α-Mg2C3, bismuth atom occupying a magnesium lattice site, substituted fraction x = 1/16 by r2SCAN → a 5.328 Å, b lattice parameter 6.479 Å, lattice parameter c 3.774 Å, average distance from the dopant site to its 5 nearest neighbors 2.615 Å, relative change in volume per atom 3.961 %
MgSc2Sn (P4/mmm, no. 123), aluminum atom occupying a tin lattice site, substituted fraction x = 1/8 by r2SCAN → a 4.528 Å, lattice parameter c 4.304 Å, average distance from the dopant site to its 12 nearest neighbors 3.107 Å, relative change in volume per atom -0.587 %